Computed values

3C-SiC(100) contacted by VP by r2SCAN → interfacial energy σ 2.15 J m⁻²
Sb(01$\bar{1}$2)/monolayer ZrS$_{3}$ junction by r2SCAN+rVV10 with HSE06 band edges (remark: this method failed a lab check: a barrier's change between two contacts, against spectra) → Schottky barrier height for electrons 0.121 eV, Schottky barrier height for holes 1.903 eV
Rb$_{2}$P$_{3}$(001)/monoclinic ZrO$_{2}$(11$\bar{1}$) by r2SCAN+rVV10 → W$_{sep}$ 0.24 J m⁻², minimum distance across the interface d$_{min}$ 2.85 Å, interfacial dipole shift -1.51 eV
SrHfO$_{3}$(010)/Pd(100) by r2SCAN+rVV10 (remark: an idealized interface; this method failed its lab check) → reciprocal of the frozen-ion interface capacitance per unit area -2.2 m²/F, additional equivalent oxide thickness (EOT) with clamped ions -0.8 Å